When Cl₆ScW in Fm3̄m, No. 225 is calculated with r²SCANh, the volume is 29.4 Å³/atom. We ran r²SCAN+U on K2FeVBr6 in P21/c and found that its density is 3.90 g/cm³ and its energy above competing phases is 41 meV/atom. We ran r²SCAN on Hf2Co7 in Fmmm and found that its net magnetic moment is 1.08 μB/atom. When LaLu₃O₆ in Pmc2₁, No. 26 is calculated with r²SCAN, the volume is 13.9 Å³/atom. When half-Heusler FeSbTi is calculated with r²SCAN, the largest atomic moment is 2.04 μB, the magnetisation is 0.21 T and the size of the spin polarisation at Fermi level is 84 %. We ran r²SCAN+rVV10 on I₂O₆Se in C2/c, No. 15 and found that its volume is 16.7 Å³/atom. We ran r²SCAN+D4 on AsBr₃Cl₄ in Cmm2, No. 35 and found that its net magnetic moment is 0.00 μB/atom. We ran r²SCAN+U on FeO₇SbSm₂ in Imma, No. 74 and found that its density is 7.02 g/cm³ and its energy above competing phases is -5 meV/atom. When Co₂FeIr₂ in R3̄m, No. 166 is calculated with r²SCAN, the density is 14.65 g/cm³, the energy above competing phases is 102 meV/atom, the cohesive energy is 5.67 eV/atom and the states at Fermi level is 0.85 per eV per atom. We ran r²SCAN+rVV10 on Zr3Se2S4 in P3m1 and found that its net magnetic moment is 0.00 μB/atom. When cesium silver bismuth iodide (Cs₂AgBiI₆) in I4/m, No. 87 is calculated with HSE, the calculated band gap is 1.74 eV. When AlCdCsSe₃ in C222₁, No. 20 is calculated with HSE, the calculated least direct gap is 3.26 eV. We ran r²SCAN on Y3InN4 in Pm-3m and found that its formation energy is -1.42 eV/atom. When Be₁₁Co₄Si₃ in P3m1, No. 156 is calculated with r²SCAN, the largest atomic moment is 0.89 μB, the magnetisation is 0.12 T, the size of the spin polarisation at Fermi level is 39 % and the lead of parallel spins over the best other order is 7 meV per magnetic atom. We ran HSE on AgSe₂Y in P2₁2₁2₁, No. 19 and found that its calculated least direct gap is 2.06 eV. When NiSe6I2 in P-1 is calculated with r²SCAN+rVV10, the volume is 28.9 Å³/atom. When Cl₄MnZn in Cmcm, No. 63 is calculated with r²SCAN+U+rVV10, the spin polarisation of a current along its best direction is 0.0 %, the largest altermagnetic splitting is 0.00 eV, the mean altermagnetic splitting is 0.000 eV and the lead of the best altermagnetic order over the best other is -0.6 meV per magnetic atom. When C₃CuHfN₆Na in P6₃, No. 173 is calculated with r²SCANh, the volume is 13.0 Å³/atom. We ran r²SCAN+D4 on (C₆H₂O₂Cl₂)(Br₂) in P1̄, No. 2 and found that its formation energy is -0.17 eV/atom. We ran r²SCAN+rVV10 on ClFO₃Si₂ in R3m, No. 160 and found that its volume is 16.6 Å³/atom. We ran GGA-PBE on Na₈Pb₃Pd₉ in R3̄m, No. 166 and found that its formation energy is -0.15 eV/atom. We ran r²SCAN+U on F₁₂V₅ in C2, No. 5 and found that its formation energy is -3.06 eV/atom. When Cl₄MnRb in R3̄, No. 148 is calculated with HSE, the calculated least direct gap is 2.59 eV and the density is 2.62 g/cm³. When H₂Na₂O in P2/m, No. 10 is calculated with GGA-PBE, the density is 1.49 g/cm³ and the cohesive energy is 2.81 eV/atom. We ran r²SCAN+rVV10 on Bi2Sb2Te3Se3 in R3m and found that its formation energy is -0.29 eV/atom. When F₆MnTc in P2/c, No. 13 is calculated with r²SCAN, the density is 4.11 g/cm³, the energy above competing phases is 53 meV/atom and the cohesive energy is 4.46 eV/atom. When B₄DyNi₄ in R3̄m, No. 166 is calculated with GGA-PBE, the formation energy is -0.46 eV/atom. When O₇Pr₂Sc₂Sr in I4/mmm, No. 139 is calculated with r²SCAN, the density is 5.64 g/cm³ and the energy above competing phases is 49 meV/atom. We ran r²SCAN+U on MnNbO₄ in C2/m, No. 12 and found that its volume is 12.9 Å³/atom. We ran r²SCAN+U on NiO₃Pm in Pnma, No. 62 and found that its formation energy is -2.46 eV/atom. When nitratine (sodium nitrate) in R3̄c, No. 167 is calculated with r²SCAN, the net magnetic moment is 0.00 μB/atom. We ran r²SCAN on AlCuS₄Sn in Cmcm, No. 63 and found that its formation energy is -0.65 eV/atom.